Simulation summary

[PBEsol+SOC] tetragonal Zr₂Sn₂FeCo (space group P42₁2): net moment = 0.21 μB per atom
[DFT-HSE06] tetragonal AlCoNi₂C (space group P4/mmm): energy of formation = -0.20 eV per atom
[DFT-r2SCAN] Ca3MgZn2N2P2 (space group Pm): mean distance from the P site to its 2 nearest neighbours = 2.317 Å
[DFT-r2SCAN] orthorhombic BaTi₂O₅ (space group Pnma), +1.6% strain along [010], no Poisson relaxation: mean distance to the nearest neighbour = 1.945 Å, shortest distance from Ba to its first shell of neighbours = 2.744 Å, longest distance from Ba to its first shell of neighbours = 3.094 Å
[DFT-r2SCAN] rhombohedral ordered Cd₀.₂₅Mg₀.₇₅S₀.₇₅Te₀.₂₅ (space group R3m): energy of formation = -1.29 eV per atom
[PET-MAD-S 1.6 (machine-learned potential)] Cs2PbF2Cl4 (space group I4/mmm): volume = 29.9 Å³ per atom
[DFT-r2SCAN] triclinic BaSc₂Se₄O₁₂ (space group P-1): energy of formation = -2.03 eV per atom
[MACE-MPA-0 (machine-learned potential)] cubic Cd₃PbTe₄ (space group Pm-3m): energy of formation = -0.32 eV per atom
[CHGNet 0.3.0 (machine-learned potential)] ordered Hf₀.₅Zr₀.₅STe, ultrathin sheet, uniaxial strain of +0.5% in the sheet plane, transverse to the shortest primitive vector: energy relative to the unstrained cell = 0.060 meV/atom, uniaxial stress, positive in tension = 0.098 N/m
[MACE-MPA-0 (machine-learned potential)] tetragonal Sn₂NbPbO₆ (space group P4mm): volume = 15.4 Å³ per atom
[DFT-HSE06] rhombohedral CoAuSn₆ (space group R-3): density of states within about 0.2 eV of the Fermi level = 0.412 states/eV per atom
[TM] orthorhombic Zr₄TiRuN₆ (space group Amm2): density of states within about 0.4 eV of the Fermi level = 0.402 states/eV per atom
[DFT-r2SCAN] rhombohedral LaRu₁₂B₆ (space group R-3m): volume = 12.5 Å³ per atom
[DFT-PBEsol] orthorhombic Ir₃Pd₅ (space group Cmmm): energy of formation = 0.13 eV per atom
[DFT-PBEsol] tetragonal GaCu₂Ag (space group P4/mmm), at the lattice parameters of AuCu₂Ag: bulk modulus = 107 GPa
[DFT-HSE06] trigonal ordered Ga₀.₇₅Al₀.₂₅Sb₀.₂₅As₀.₇₅ (space group P3m1): calculated smallest direct gap = 0.312 eV
[optPBE-vdW] ilmenite-type MgGeO₃, -1% uniaxial deformation along [1-100]: energy relative to the unstrained cell = 0.990 meV/atom, uniaxial stress, positive in tension = -2.806 GPa
[HSE06+D3(BJ)] hexagonal PF₃ (space group P6₃), under an applied pressure of 1 GPa: calculated band gap = 7.43 eV
[rev-vdW-DF2] trigonal ordered W₀.₅Mo₀.₅Se₀.₇₅Te₁.₂₅ (space group P3m1), biaxially strained by -4.5% in the (0001) plane, cell otherwise fixed: calculated band gap = 0.25 eV
[DFT-r2SCAN] Li5AgCu (space group Imm2): density of states within about 0.2 eV of the Fermi level = 0.337 states/eV per atom
[PET-MAD-S 1.6 (machine-learned potential)] rhombohedral ordered Ge₁.₅Si₁.₅N₄ (space group R3), +3% uniaxial deformation along [0001]: energy relative to the unstrained cell = 12.49 meV/atom, uniaxial stress, positive in tension = 12.94 GPa
[DFT-PBEsol] triclinic MgIn₇La₄Pt₂Li₂ (space group P1): density of states within about 0.4 eV of the Fermi level = 0.628 states/eV per atom
[BEEF-vdW] cubic Ba₂LuBiO₆ (space group Fm-3m): energy relative to the R-3 structure = 6.89 meV/atom
[HSEsol+SOC] triclinic C₁₄H₄Se₁₂ (space group P-1): calculated band gap = 1.61 eV